Al6CuCoPt4 (space group I4/mmm, No. 139) by r2SCAN -> density ρ 10.79 g/cc, average distance from each atom to its closest neighbor 2.571 Å, cell length a 4.310 Å, unit-cell parameter c 17.63 Å, average nearest-neighbor distance around Co (CN = 8) 2.547 Å, average nearest-neighbor distance around Cu (CN = 8) 2.547 Å